First-principles data

HSE predicts that monoclinic Bi3In3SeTe5 (Cm, no. 8) (remark: doubtful: the k-mesh, or the interpolation on it, may be too coarse) has a formation energy referenced to the R3m phases of InBiTe2 and InBiSe2 of 8.282 meV atom⁻¹.